{"formula": "Ge3Si13", "sg": "Pm", "case": "biaxially strained by +1.5% in the (001) plane, cell otherwise fixed", "xc": "GFN1-xTB (tight binding)", "hole mass (harmonic mean over directions) [m_e]": 0.287}
{"formula": "YScSi2O7", "sg": "C2", "xc": "r2SCAN", "remark": "doubtful", "hole mass (harmonic mean over directions) [m_e]": 2.507}
{"formula": "CaBi2SnO6", "sg": "R-3", "xc": "PBE", "remark": "doubtful", "hole mass (harmonic mean over directions) [m_e]": 4.000}
{"formula": "RbSn2Sb3O12", "sg": "R-3", "xc": "r2SCAN", "remark": "doubtful", "hole mass (harmonic mean over directions) [m_e]": 6.041}
{"formula": "orthorhombic La2TiO5", "case": "uniaxial [100] strain of -2%", "xc": "PBE", "hole mass (harmonic mean over directions) [m_e]": 2.544, "energy relative to the unstrained cell [meV/atom]": 2.261, "uniaxial stress, positive in tension [GPa]": -2.152}
{"formula": "bismuth tantalate", "sg": "Cmc2_1", "case": "uniaxial [100] strain of -0.75%", "xc": "PBE", "hole mass (harmonic mean over directions) [m_e]": 1.472, "energy relative to the unstrained cell [meV/atom]": 0.810, "uniaxial stress, positive in tension [GPa]": -2.314}
{"formula": "RbBiTe2", "sg": "P63/mmc", "xc": "r2SCAN", "hole mass (harmonic mean over directions) [m_e]": 1.507}
{"formula": "Fe2GeS2Se", "sg": "Pc", "case": "-2.4% uniaxial strain along [001]", "xc": "PBEsol", "remark": "doubtful", "hole mass (harmonic mean over directions) [m_e]": 0.547}